Task: estimate the PET-MAD-S 1.6 (machine-learned potential) result for W2ZrHfC2 (space group P3m1) (1 + 1 superlattice).
Answer: C44 44.84 GPa

Q: What does r²SCAN give for Cu3Pt2Ir (space group P3m1)?
A: The N(E) within ~0.4 eV of EF is 0.682 states/eV per atom, the spin polarization P close to the Fermi level is -9.26 % and the largest on-site spin moment is 0.713 Bohr magnetons.

Task: estimate the r²SCAN result for rock salt CsBr (remark: doubtful).
Answer: hole effective mass (harmonic mean over directions) 1.653 m0

Task: estimate the MS2 result for Sn2Cs2IBr4Cl (space group P4/mmm) (2 + 2 superlattice).
Answer: hole effective mass (harmonic mean over directions) 0.070 m0

Q: What does PET-OMat-S (machine-learned potential) give for TiZrSi2 (space group P21/m) (2 + 2 superlattice)?
A: The Voigt–Reuss–Hill shear modulus is 88.54 GPa, the isotropic Young's modulus in the Voigt–Reuss–Hill (VRH) scheme is 219.6 GPa and the highest Gamma-point phonon wavenumber of the calculated cell is 408.6 1/cm.

Task: estimate the GGA-PBE result for CoTe2 (space group P-3m1).
Answer: N(E) within ~0.4 eV of EF 0.530 states/eV per atom

Q: What does rev-vdW-DF2 give for a two-dimensional (2D) nanosheet of GeSb2S4?
A: The formation energy is -0.29 eV per atom.

Q: What does PBE+D2 give for Al2MnNi (space group P4/mmm)?
A: The N(E) within ~0.4 eV of EF is 0.490 states/eV per atom, the spin polarization P close to the Fermi level is -17.32 % and the largest on-site spin moment is 2.213 Bohr magnetons.

Q: What does GGA-PBE give for Ti2SiPb (space group Pmmm) (remark: doubtful: the cell's symmetry or starting geometry may have kept it from a lower structure)?
A: The formation energy is -0.06 eV per atom.

Task: estimate the GGA-PBE result for La2ScAlO6 (space group P4/mmm) (2 + 2 superlattice).
Answer: volume per atom 12.3 Å^3/atom

Q: What does revPBE give for Sn2WZrSe4S4 (space group C2/m) (1 + 1 superlattice)?
A: The N(E) within ~0.4 eV of EF is 0.431 states/eV per atom.

Task: estimate the PBE0@PBE result for a two-dimensional (2D) nanosheet of HfSSe (two layers, turned 180°, S over S).
Answer: computed VBM–CBM gap 2.13 eV

Task: estimate the LDA result for a sheet of CoO2 (two layers, parallel, O over a deeper O).
Answer: computed VBM–CBM gap 0.00 eV

Task: estimate the SCAN result for ZrHfCN (space group P3m1).
Answer: N(E) within ~0.4 eV of EF 0.292 states/eV per atom

Q: What does GGA-PBE give for NbTaLi2O6 (space group R3) (1 + 1 superlattice) (remark: doubtful)?
A: The conduction-band effective mass is 1.24 m0.

Q: What does HSEsol give for a two-dimensional (2D) nanosheet of MoSSe (remark: doubtful)?
A: The electron affinity (EA) is 3.49 eV.